First-principles data

## a-Al$_{2}$O$_{3}$ with a surface OH coverage of 7.2 per nm², reaction MoCl5 → MoCl4* + Cl* at a full inhibitor layer of dichlorodimethylsilane (bound by SiMe2Cl2 + H* → SiC2H6Cl* + HCl; 3.6 per nm²), less one molecule per cell,, A = 1.11 nm² per cell
r2SCAN+rVV10 results
remark: one patch of a glass that a learned potential made; the slab has a lower form
atoms-in-molecules (AIM) charge of the reacting Al atom at the transition state: 2.59 e
atoms-in-molecules (AIM) charge of the reacting O atom at the transition state: -1.61 e
atoms-in-molecules (AIM) charge of the reacting Mo atom at the transition state: 2.09 e
atoms-in-molecules (AIM) charge of the reacting Cl atom at the transition state: -0.57 e

## clean Rh(111), reaction AlCl3 → AlCl2* + Cl* (dissociative adsorption), A = 0.99 nm² per surface cell
r2SCAN+rVV10 results
remark: r2SCAN+rVV10's magnetism here may be an artefact
Bader partial charge of the reacting aluminum atom at the transition state: 2.31 e
Bader partial charge of the reacting chlorine atom at the transition state: -0.57 e

## α-AlF$_{3}$ (01$\bar{1}$2) surface with one additional AlF$_{3}$ unit on it, ligand transfer F* + NbCl5 → Cl* + NbFCl4, which hands Cl to the added Al atom (originally bonded to 5 F), surface area of 1.92 nm² per cell
r2SCAN+rVV10 results
atomic charge of the reacting Al atom at the transition state from Bader analysis: 2.62 e
atomic charge of the reacting F atom at the transition state from Bader analysis: -0.70 e
atomic charge of the reacting Nb atom at the transition state from Bader analysis: 2.54 e
atomic charge of the reacting Cl atom at the transition state from Bader analysis: -0.75 e

## amorphous AlOF, ligand transfer F* + SiCl4 → Cl* + SiFCl3, which hands Cl to a top Al atom (originally bonded to 4 F and 2 O), 1.39 nm² cell
r2SCAN+rVV10 results
remark: one site of one small amorphous model; the starting site has a lower form
atomic charge of the reacting Al atom at the transition state from Bader analysis: 2.61 e
atomic charge of the reacting F atom at the transition state from Bader analysis: -0.93 e
atomic charge of the reacting Si atom at the transition state from Bader analysis: 3.04 e
atomic charge of the reacting Cl atom at the transition state from Bader analysis: -0.74 e

## a-Si$_{3}$N$_{4}$ surface bearing 4.3 NH$_{2}$ groups and 4.3 NH groups per nm², reaction N-H* + AlHMe2 → N-AlMe2* + H2 (AlHMe2 = hydridodimethylaluminium), A = 1.16 nm² per cell
r2SCAN+rVV10 results
remark: one patch of a glass that a learned potential made; the slab has a lower form
atoms-in-molecules (AIM) charge of the reacting Al atom at the transition state: 2.41 e

## amorphous InGaZnO4 with 6.9 OH per nm², reaction O-AlEt2* + H2O → O-AlEt(OH)* + C2H6 (co-reactant's ligand exchange; following O-H* + AlEt3 → O-AlEt2* + C2H6; the grafted Al is bonded to one O and one OH of the surface), 1.16 nm² cell
r2SCAN+rVV10 results
remark: one patch of a glass that a learned potential made; the reference surface relaxed to a lower form
Bader partial charge of the reacting aluminum atom at the transition state: 2.48 e
Bader partial charge of the reacting carbon atom at the transition state: -0.59 e

## clean Ru(0001), reaction AlCl3 → AlCl2* + Cl* (dissociative adsorption), A = 1.01 nm² per surface cell
r2SCAN+rVV10 results
Bader partial charge of the reacting aluminum atom at the transition state: 2.25 e
Bader partial charge of the reacting chlorine atom at the transition state: -0.67 e